## Ge4SeS3 (P-1), F on Se's site, an ordered alloy
DD-RSH-CAM results
nearest-neighbor F-Ge distance (charge state +1): 2.04 Å
magnitude of the F displacement from its lattice site for defect charge +1: 0.73 Å
nearest-neighbor F-Ge distance (charge state -1): 1.81 Å
magnitude of the F displacement from its lattice site for defect charge -1: 1.02 Å